Calculated properties

| Formula | Case | Method | Remark | Result |
|---|---|---|---|---|
| adsorbate-free TiN(100) paired with non-crystalline SiO₂ bearing 4.1 OH per square nanometre | initial uptake of RuO4 after the inhibitor benzenethiol (100 Pa; a layer with a one-molecule gap in each cell wherever it stays), 10 Pa precursor partial pressure | transition-state theory on optB88-vdW//r2SCAN+rVV10 (no better than guessing on published processes) | r2SCAN+rVV10 missed its lab check on sticking probabilities; first steps on ideal surfaces, not a film's selectivity; one patch of a glass that a learned potential made; the limits are for a further step that takes 1 s or no time; the slab has a lower form; this approach missed its lab check on selectivity; uptake on TiN(100) is rough | lower limit of log10 of the uptake rate on TiN(100) over that on SiO2 (150 °C) 10.1; lower limit of log10 of the uptake rate on TiN(100) over that on SiO2 (250 °C) 9.0; lower limit of log10 of the uptake rate on TiN(100) over that on SiO2 (350 °C) 8.2; upper limit of log10 of the uptake rate on TiN(100) over that on SiO2 (150 °C) 22.2; upper limit of log10 of the uptake rate on TiN(100) over that on SiO2 (250 °C) 21.1; upper limit of log10 of the uptake rate on TiN(100) over that on SiO2 (350 °C) 20.3 |
| anatase TiO2 with 1 Zr for Ti in 8 formula units | (001) film at +2% biaxial strain, space group P2, the ideal anatase cell's axes a ≤ b | r2SCAN+rVV10 | not checked against measurements; the cell is polar, so this may be a frozen ferroelectric's response; includes local shifts around the defects | ionic polarization from formal charges 2.2 μC/cm² |
| Si vacancy near the SiO₂/4H-SiC interface, with SiO₂ on both polar faces | SiC side of interface 2 between C-face 4H-SiC(0001̄) and SiO₂, depth 6.4 Å, site with bonds to 4 C | HISS | one site in one model; the defect moves or rebonds away from this site; the same calculation in HSE06 missed its lab check | transition level above valence band of 4H-SiC (+2/+1) 1.45 eV; transition level above valence band of 4H-SiC (+1/-1) 2.24 eV |
| bare (111) face of copper | 1,2-ethanedithiol adsorbed, 0.88 nm² slab cell, gas phase at 10 Pa | transition-state theory on rev-vdW-DF2//r2SCAN+rVV10 | this method missed its lab check on desorption | log10 of the equilibrium fractional coverage by the intact molecule, ignoring reactions (250 °C) -4.6 |